| crystal | method | remark | result |
|---|---|---|---|
| metathesis reaction MoO2Br2 + SiH2Cl2 → MoH(O)2Br + SiHBrCl2 in the gas phase | ωB97X-D3(BJ) | - | ΔS_rxn at 298 K and 1 bar 14.9 J/(mol K); zero-point vibrational energy contribution to the heat of reaction -2.3 kJ mol⁻¹ |
| gas-phase dissociation Re(OMe) → Re + OCH3 | B2GP-PLYP-D3(BJ)//ωB97X-D3(BJ) | not checked against measurements | dissociation energy at 0 K 2.88 eV |